First-principles data

C<sub>13</sub>H<sub>14</sub>N<sub>4</sub>OS in No. 4 was studied in r²SCAN+rVV10, where its calculated band gap equals 2.99 eV.
BaCaTe2 in C2/m was studied in HSE06, where its calculated band gap equals 2.19 eV.
CoRh<sub>2</sub>Se<sub>4</sub> in No. 12 was studied in HSE06, where its calculated band gap equals 0.45 eV.
V<sub>3</sub>O<sub>4</sub>F<sub>2</sub> in No. 4 was studied in r²SCAN+U, where its calculated band gap equals 0.42 eV.
Within HSE06, La<sub>3</sub>IrSn<sub>3</sub> in No. 12 is found to have a calculated band gap of 0.00 eV.
Within HSE06, Ca<sub>2</sub>RuO<sub>4</sub> in No. 61 is found to have a calculated band gap of 2.02 eV.
Ge<sub>2</sub>S<sub>3</sub> in No. 62 was studied in HSE06, where its calculated band gap equals 0.99 eV.
RbKB2H8 in R-3m was studied in r²SCAN, where its calculated band gap equals 6.51 eV.
InZrF<sub>5</sub> in No. 14 was studied in HSE06, where its calculated band gap equals 4.19 eV.
BaMnF<sub>4</sub> in No. 140 was studied in HSE06, where its calculated band gap equals 4.76 eV.
Ti<sub>2</sub>CrIr<sub>2</sub>AuAl<sub>2</sub> in No. 115 was studied in r²SCAN, where its calculated band gap equals 0.00 eV.
Ba4BiTe2 in I41/amd was studied in HSE06, where its calculated band gap equals 0.00 eV.